Simulation summary

compound	system	functional	G0W0 quasiparticle weight at the Fermi level (PBEsol starting point)	reduction in band dispersion at E_F by G₀W₀ corrections to PBEsol [%]	width of the occupied bands in PBEsol-based single-shot GW [eV]
perovskite CaNbO3	start: PBEsol	G0W0@PBEsol	0.605	8	0.93